According to rVV10, PtPbS2Se [C2/m] has a DOS within ~0.2 eV of EF of 0.095 states/eV per atom. According to r2SCAN+rVV10+SOC, Pb2TiNbO6 [P4/mmm] ((001) in-plane biaxial strain of -1%) has a DOS within ~0.2 eV of EF of 0.280 states/eV per atom, an elastic strain energy of 3.037 meV/atom and an average in-plane normal stress (+ tensile, − compressive) of -4.013 GPa. According to B1WC, Ga4NP3 [P3m1] (remark: doubtful: the k-mesh, or the interpolation on it, may be too coarse) has a computed energy band gap of 0.4 eV. According to GGA-PBEsol, ZrRu2Sn [Fm-3m] (-1% biaxial strain in the (001) plane) has a lowest optical phonon frequency at Γ (imaginary shown as negative) of 187.5 cm^-1.